First-principles data

Q: What does harmonic transition-state theory on optB88-vdW//rev-vdW-DF2 give for AlI3* → AlI2* + I* on Al/Ni-terminated NiAl(110) with 1.2 iPr-dad per nm² (1.64 nm² cell, iPr-dad: 1,4-diisopropyl-1,4-diazabutadiene) (remark: the same calculation in rev-vdW-DF2 missed its lab check on clean surfaces' barriers; an adsorbed state may be short-lived; an earlier saddle may be higher; may be too fast, as any rise to the separated fragments isn't counted)?
A: The log10 k_f(200 °C) in s⁻¹ is 10.6, the log10 k_f(300 °C) in s⁻¹ is 10.9 and the log10 k_f(400 °C) in s⁻¹ is 11.1.

Q: What does harmonic transition-state theory on optB88-vdW//rev-vdW-DF2 give for the surface reaction OCCH2CO_ads → CH2CO_ads + CO_ads over Ir(100) (remark: the same calculation in rev-vdW-DF2 missed its lab check on barriers)?
A: The log10 k_f(200 °C) in s⁻¹ is 9.1, the log10 k_f(300 °C) in s⁻¹ is 10.0, the log10 k_f(400 °C) in s⁻¹ is 10.6 and the log10 of the site-normalized backward rate constant in s⁻¹ at unit coverages, 300 °C is -1.0.

Task: estimate the harmonic transition-state theory on rev-vdW-DF2 result for the elementary step CH3CH2OH* ⟶ CH3CHOH* + H* on a Ru(0001) surface precovered with 4-isopropyltoluene at 0.6 nm⁻² (1.59 nm² cell, cymene: p-cymene) (remark: this method missed its lab check on clean surfaces' barriers).
Answer: log10 k_f(200 °C) in s⁻¹ 7.0, log10 k_f(300 °C) in s⁻¹ 7.9, log10 k_f(400 °C) in s⁻¹ 8.6 and log10 of the site-normalized backward rate constant in s⁻¹ at unit coverages, 300 °C 6.2

Q: What does harmonic transition-state theory on optB88-vdW//rev-vdW-DF2 give for H loss from CHOH* to give HCO* and H* on the N-terminated (10-11) facet of epsilon-TaN (remark: the same calculation in rev-vdW-DF2 missed its lab check on barriers)?
A: The log10 k_f(200 °C) in s⁻¹ is 8.3, the log10 k_f(300 °C) in s⁻¹ is 9.1, the log10 k_f(400 °C) in s⁻¹ is 9.6 and the log10 of the site-normalized backward rate constant in s⁻¹ at unit coverages, 300 °C is -8.7.

Task: estimate the harmonic transition-state theory on RPBE//rev-vdW-DF2 result for the reaction cyclo[C(CF3)CHC(CF3)OSiO]* → SiOC(CF3)(CHC(CF3)(O))* on Cu(111) (remark: only an estimate, as no saddle converged).
Answer: log10 k_f(200 °C) in s⁻¹ -6.5, log10 k_f(300 °C) in s⁻¹ -3.1, log10 k_f(400 °C) in s⁻¹ -0.7 and log₁₀ of the backward rate constant k_b (s⁻¹) at 300 °C 13.1

Task: estimate the harmonic transition-state theory on optB88-vdW//rev-vdW-DF2 result for SiH4* → SiH3* + H* on Ru/Si-terminated CsCl-type RuSi(110) with 13.4 O/nm² preadsorbed (supercell area of 0.97 nm²) (remark: the same calculation in rev-vdW-DF2 missed its lab check on clean surfaces' barriers; the surface itself rearranges; the layer rearranges into a lower form than its reference; it may split as it lands; the layer has a lower arrangement that the search missed; counts from the reactant's rearranged layer; the top may be too high, as its layer is in a higher form than the reactant's; may include a further rebuilding of the surface; DFT didn't follow the whole path; an earlier saddle may be higher).
Answer: log10 k_f(200 °C) in s⁻¹ 3.7, log10 k_f(300 °C) in s⁻¹ 4.9 and log10 k_f(400 °C) in s⁻¹ 5.7

Q: What does harmonic transition-state theory on r2SCAN+rVV10//rev-vdW-DF2 give for the reaction SiH3N(CH3)2* → SiH2N(CH3)2* + H* on Si-terminated CoSi2(111) precovered with 0.7 iPr-dad per nm² (1.49 nm² cell, iPr-dad: 1,4-diisopropyl-1,4-diazabutadiene) (remark: the same calculation in rev-vdW-DF2 missed its lab check on clean surfaces' barriers; it may split as it lands; the saddle is mainly another motion than the bond's breaking; may be too fast, as any rise to the separated fragments isn't counted)?
A: The log10 k_f(200 °C) in s⁻¹ is 7.4, the log10 k_f(300 °C) in s⁻¹ is 8.3 and the log10 k_f(400 °C) in s⁻¹ is 8.9.

Task: estimate the harmonic transition-state theory on rev-vdW-DF2 result for the surface reaction CCHCO_ads → CHC_ads + CO_ads over Pt(111) (remark: this method missed its lab check on barriers).
Answer: log10 k_f(200 °C) in s⁻¹ 5.2, log10 k_f(300 °C) in s⁻¹ 6.7, log10 k_f(400 °C) in s⁻¹ 7.8 and log10 of the site-normalized backward rate constant in s⁻¹ at unit coverages, 300 °C 5.3

Q: What does harmonic transition-state theory on RPBE//rev-vdW-DF2 give for hydrogen transfer from cyclo[C(CH3)N(CH3)SiHN(CH3)]* to the Ni/Si-terminated NiSi(010) surface (axes b < a < c), giving cyclo[C(CH3)N(CH3)SiN(CH3)]* + H*?
A: The log10 k_f(200 °C) in s⁻¹ is 5.1, the log10 k_f(300 °C) in s⁻¹ is 6.5, the log10 k_f(400 °C) in s⁻¹ is 7.5 and the log10 of the site-normalized backward rate constant in s⁻¹ at unit coverages, 300 °C is 7.0.

Task: estimate the harmonic transition-state theory on optB88-vdW//rev-vdW-DF2 result for the reaction Si(CH3)3* → Si(CH3)2* + CH3* on Al/Cu-terminated θ-CuAl2(101) (remark: the same calculation in rev-vdW-DF2 missed its lab check on barriers).
Answer: log10 k_f(200 °C) in s⁻¹ 4.9, log10 k_f(300 °C) in s⁻¹ 6.3, log10 k_f(400 °C) in s⁻¹ 7.3 and log10 of the site-normalized backward rate constant in s⁻¹ at unit coverages, 300 °C 7.5

Q: What does harmonic transition-state theory on rev-vdW-DF2 give for the reaction Al(C2H5)(dmap)* → Al(C2H5)* + dmap* on Al/Cu-terminated η2-CuAl(001) (axes b < c < a) (dmap: 1-dimethylamino-2-propoxide) (remark: this method missed its lab check on barriers; DFT didn't follow the whole path)?
A: The log10 k_f(200 °C) in s⁻¹ is 3.0, the log10 k_f(300 °C) in s⁻¹ is 4.8, the log10 k_f(400 °C) in s⁻¹ is 6.0 and the log10 of the site-normalized backward rate constant in s⁻¹ at unit coverages, 300 °C is 7.0.

Task: estimate the harmonic transition-state theory on RPBE//rev-vdW-DF2 result for the surface reaction Me-amd(ads) + HCOOH(ads) → HMe-amd(ads) + HCOO(ads) on Co(0001) (HMe-amd: N,N'-dimethylacetamidine, Me-amd: N,N'-dimethylacetamidinate).
Answer: log10(k_f/s⁻¹) at 200 °C, per site at unit coverages 8.7, log10(k_f/s⁻¹) at 300 °C, per site at unit coverages 9.3, log10(k_f/s⁻¹) at 400 °C, per site at unit coverages 9.8 and log10 of the site-normalized backward rate constant in s⁻¹ at unit coverages, 300 °C 10.7

Q: What does harmonic transition-state theory on r2SCAN+rVV10//rev-vdW-DF2 give for the reaction RhCl(CO)2* → RhCl(CO)* + CO* on Si-terminated MnP-type RhSi(011) (axes b < a < c) precovered with 7.6 Cl per nm² (supercell area of 1.58 nm²) (remark: the same calculation in rev-vdW-DF2 missed its lab check on clean surfaces' barriers; the layer rearranges into a higher form than its reference, and a lower one may exist; an adsorbed state may be short-lived; may be too fast, as any rise to the separated fragments isn't counted)?
A: The log10 k_f(200 °C) in s⁻¹ is 6.2, the log10 k_f(300 °C) in s⁻¹ is 7.4 and the log10 k_f(400 °C) in s⁻¹ is 8.3.

Q: What does harmonic transition-state theory on RPBE//rev-vdW-DF2 give for Hf(NH)Cl2* → Hf(NH)Cl* + Cl* on Hf/N-terminated HfN(100)?
A: The log10 k_f(200 °C) in s⁻¹ is 7.4, the log10 k_f(300 °C) in s⁻¹ is 8.3, the log10 k_f(400 °C) in s⁻¹ is 9.0 and the log10 of the site-normalized backward rate constant in s⁻¹ at unit coverages, 300 °C is 6.0.

Task: estimate the harmonic transition-state theory on RPBE//rev-vdW-DF2 result for the reaction Al(CH3)(Cp)* → Al(CH3)* + (Cp)* on Al/Rh-terminated RhAl(110) (remark: an adsorbate's ring lies on the surface, and has nearly left its metal).
Answer: log10 k_f(200 °C) in s⁻¹ 11.4, log10 k_f(300 °C) in s⁻¹ 11.7 and log10 k_f(400 °C) in s⁻¹ 12.0

Task: estimate the harmonic transition-state theory on RPBE//rev-vdW-DF2 result for the reaction Sc(N(CH3)2)3* → Sc(N(CH3)2)2* + N(CH3)2* on Al/Sc-terminated Al3Sc(111) precovered with 5.4 C2H5 per nm² (supercell area of 2.03 nm²) (remark: the layer rearranges into a higher form than its reference, and a lower one may exist; may be too fast, as any rise to the separated fragments isn't counted; the reactant is unbound in this method, so this means little).
Answer: log10 k_f(200 °C) in s⁻¹ -20.2, log10 k_f(300 °C) in s⁻¹ -14.9 and log10 k_f(400 °C) in s⁻¹ -11.2

Task: estimate the harmonic transition-state theory on r2SCAN+rVV10//rev-vdW-DF2 result for Si3H8* scission to SiH3SiHSiH3* + H* on Si-terminated IrSi (011) (axis convention b < a < c) precovered by 5.1 F nm⁻² (supercell area of 1.57 nm²) (remark: the same calculation in rev-vdW-DF2 missed its lab check on clean surfaces' barriers; an adsorbed state may be short-lived; it may split as it lands; the saddle is mainly another motion than the bond's breaking).
Answer: log10 k_f(200 °C) in s⁻¹ 12.2, log10 k_f(300 °C) in s⁻¹ 12.3 and log10 k_f(400 °C) in s⁻¹ 12.3

Q: What does harmonic transition-state theory on optB88-vdW//rev-vdW-DF2 give for the reaction ZrCpCl2* + Al(CH3)2Cl2* → Zr(CH3)CpCl2* + Al(CH3)Cl2* on Al-terminated D023-ZrAl3(110) (remark: the same calculation in rev-vdW-DF2 missed its lab check on barriers)?
A: The log10(k_f/s⁻¹) at 200 °C, per site at unit coverages is -5.7, the log10(k_f/s⁻¹) at 300 °C, per site at unit coverages is -2.6, the log10(k_f/s⁻¹) at 400 °C, per site at unit coverages is -0.4 and the log10 of the site-normalized backward rate constant in s⁻¹ at unit coverages, 300 °C is -0.1.

Q: What does harmonic transition-state theory on optB88-vdW//rev-vdW-DF2 give for Rh(hfac)(CO)2(ads) → Rh(CF3C(O)CC(CF3)O)(CO)2(ads) + H(ads) on Rh(111) bearing 2.5 CH3 per square nanometre (1.57 nm² cell, hfac: hexafluoroacetylacetonate) (remark: the same calculation in rev-vdW-DF2 missed its lab check on clean surfaces' barriers; the search may have missed a lower arrangement of the layer; may be too fast, as any rise to the separated fragments isn't counted)?
A: The log10 k_f(200 °C) in s⁻¹ is 0.4, the log10 k_f(300 °C) in s⁻¹ is 2.8, the log10 k_f(400 °C) in s⁻¹ is 4.4 and the log10 of the reactive uptake coefficient at 300 °C, excluding site blocking by the layer is 0.0.

Q: What does harmonic transition-state theory on rev-vdW-DF2 give for fluorine transfer to the surface (NbF5* → NbF4* + F*) on Si-terminated NbSi2(10-12) with an initial Si adatom density of 13.7 nm⁻² (supercell area of 1.53 nm²) (remark: this method missed its lab check on clean surfaces' barriers; a ligand has nearly left the adsorbed molecule; the layer has a lower arrangement that the search missed; may be too fast, as any rise to the separated fragments isn't counted)?
A: The log10 k_f(200 °C) in s⁻¹ is 12.1, the log10 k_f(300 °C) in s⁻¹ is 12.2 and the log10 k_f(400 °C) in s⁻¹ is 12.2.

Task: estimate the harmonic transition-state theory on optB88-vdW//rev-vdW-DF2 result for the reaction ScCp2Cl* → ScCp2* + Cl* on Sc/Si-terminated ScSi(010) (axes c < a < b) (remark: the same calculation in rev-vdW-DF2 missed its lab check on barriers).
Answer: log10 k_f(200 °C) in s⁻¹ 9.9, log10 k_f(300 °C) in s⁻¹ 10.4, log10 k_f(400 °C) in s⁻¹ 10.7, log10 of the site-normalized backward rate constant in s⁻¹ at unit coverages, 300 °C 9.4 and log10 of the reactive sticking coefficient at 300 °C 0.0

Task: estimate the harmonic transition-state theory on rev-vdW-DF2 result for the elementary step Al(CH3)2Cl* → Al(CH3)2* + Cl* on IrAl(110) (Al/Ir termination, PF3 precoverage 2.9 nm⁻²) (supercell area of 1.02 nm²) (remark: this method missed its lab check on clean surfaces' barriers; a bond is so stretched that an adsorbate may be little more than its pieces; it may split as it lands; no saddle was found on the path; may be too fast, as any rise to the separated fragments isn't counted).
Answer: log10 k_f(200 °C) in s⁻¹ 9.2, log10 k_f(300 °C) in s⁻¹ 10.0 and log10 k_f(400 °C) in s⁻¹ 10.6

Task: estimate the harmonic transition-state theory on RPBE//rev-vdW-DF2 result for the reaction Mo(N(CH3)2)4* → Mo(CH3NCH2)(N(CH3)2)3* + H* on Mo(321) precovered with 3.0 N(CH3)2 per nm² (supercell area of 1.67 nm²) (remark: may be too fast, as any rise to the separated fragments isn't counted; the reactant is unbound in this method, so this means little).
Answer: log10 k_f(200 °C) in s⁻¹ 8.5, log10 k_f(300 °C) in s⁻¹ 9.2 and log10 k_f(400 °C) in s⁻¹ 9.8

Q: What does harmonic transition-state theory on rev-vdW-DF2 give for the reaction Ti(CH3CH(CH3)O)4* + H* → Ti(CH3CH(CH3)O)3* + CH3CH(CH3)OH* on Si/Ti-terminated Ti5Si3(0001) (remark: this method missed its lab check on barriers; the program warned about an electronic state; the saddle is only one stage's, and another may be higher; a much lower path may exist; DFT didn't follow the whole path)?
A: The log10(k_f/s⁻¹) at 200 °C, per site at unit coverages is -15.5, the log10(k_f/s⁻¹) at 300 °C, per site at unit coverages is -10.5, the log10(k_f/s⁻¹) at 400 °C, per site at unit coverages is -7.0 and the log10 of the site-normalized backward rate constant in s⁻¹ at unit coverages, 300 °C is -0.1.

Q: What does harmonic transition-state theory on RPBE//rev-vdW-DF2 give for the reaction AlClF* → AlCl* + F* on Al/Ru-terminated RuAl(110)?
A: The log10 k_f(200 °C) in s⁻¹ is 6.4, the log10 k_f(300 °C) in s⁻¹ is 7.5, the log10 k_f(400 °C) in s⁻¹ is 8.3 and the log10 of the site-normalized backward rate constant in s⁻¹ at unit coverages, 300 °C is 12.7.

Q: What does harmonic transition-state theory on RPBE//rev-vdW-DF2 give for the reaction Ti(CH3)(NH2)Cp2* → Ti(NH2)Cp2* + CH3* on N/Ti-terminated TiN(100) (remark: only an estimate, as no saddle converged)?
A: The log10 k_f(200 °C) in s⁻¹ is 8.3, the log10 k_f(300 °C) in s⁻¹ is 9.1, the log10 k_f(400 °C) in s⁻¹ is 9.7 and the log10 of the site-normalized backward rate constant in s⁻¹ at unit coverages, 300 °C is 10.3.

Q: What does harmonic transition-state theory on rev-vdW-DF2 give for the elementary step CoH(PF3)4* → Co(PF3)4* + H* on CoSi(100) (Co/Si termination, CH3 precoverage 5.1 nm⁻²) (supercell area of 1.56 nm²) (remark: this method missed its lab check on clean surfaces' barriers; it may split as it lands; the barrier may be too high, as the path starts above the reactants' lowest state; may be too fast, as any rise to the separated fragments isn't counted)?
A: The log10 k_f(200 °C) in s⁻¹ is 6.4, the log10 k_f(300 °C) in s⁻¹ is 7.4 and the log10 k_f(400 °C) in s⁻¹ is 8.2.

Task: estimate the harmonic transition-state theory on rev-vdW-DF2 result for the dissociation of adsorbed CH3NH to adsorbed CH3 and NH on Si-terminated HfSi(210) (lattice constants b < c < a) (remark: this method missed its lab check on barriers).
Answer: log10 k_f(200 °C) in s⁻¹ 0.9, log10 k_f(300 °C) in s⁻¹ 3.1, log10 k_f(400 °C) in s⁻¹ 4.7 and log10 of the site-normalized backward rate constant in s⁻¹ at unit coverages, 300 °C -4.4

Q: What does harmonic transition-state theory on r2SCAN+rVV10//rev-vdW-DF2 give for TaF* → Ta* + F* bond scission on Al-terminated Al3Ta (110) pre-covered with 8.6 F nm⁻² (supercell area of 1.4 nm²) (remark: the same calculation in rev-vdW-DF2 missed its lab check on clean surfaces' barriers; the surface itself rearranges; the layer rearranges into a higher form than its reference, and a lower one may exist; the barrier may be too high, as the path starts above the reactants' lowest state; the saddle has no imaginary mode on a rigid slab; may be too fast, as any rise to the separated fragments isn't counted)?
A: The log10 k_f(200 °C) in s⁻¹ is -10.5, the log10 k_f(300 °C) in s⁻¹ is -6.5 and the log10 k_f(400 °C) in s⁻¹ is -3.7.

Q: What does harmonic transition-state theory on RPBE//rev-vdW-DF2 give for the reaction Ti(cyclo[CCHCHCHCH])* → Ti* + cyclo[CCHCHCHCH]* on Si/Ti-terminated C54-TiSi2(131) (axes a < b < c) (remark: DFT didn't follow the whole path)?
A: The log10 k_f(200 °C) in s⁻¹ is -5.9, the log10 k_f(300 °C) in s⁻¹ is -2.5, the log10 k_f(400 °C) in s⁻¹ is -0.1 and the log10 of the site-normalized backward rate constant in s⁻¹ at unit coverages, 300 °C is 2.9.